Simulation summary

With r2SCAN+rVV10, we obtain for a surface Hf atom (bonded to 6 O, and to N of the adsorbate; 1.1 Å below the adsorbate-free surface's top heavy atom) beside the adsorbed product of the step O-Hf(C5H5)(NMe2)2* + H2O → O-Hf(C5H5)(NMe2)(OH)* + HNMe2 (earlier: HfCp(NMe2)3 binds at O-H and loses NMe2 as HNMe2) on (001)-oriented monoclinic HfO2 after surface hydroxylation (7.6 × 10¹⁴ OH/cm² in bridging sites) (surface coverage 0.95 nm⁻²) (remark: the product may have lower forms) a length of the shortest hafnium–oxygen bond of 2.01 Å, a longest Hf–O bond length of 2.28 Å and a Hf(surface)-N(adsorbate) bond distance of 2.42 Å.